Computed values

monoclinic HfO2 (P21/c), Ir on Hf's site, net spin 1 μB at charge 0 and 0 μB at charge -1 / r2SCAN + one-dimensional multiphonon theory with HSE06 coupling (remark: the host also self-traps holes; from an extrapolated curve; other routes probably dominate; such values missed their lab check badly, and real capture can be far faster) / direct multiphonon hole capture cross-section at 300 K, charge state -1 2.1e-20 cm²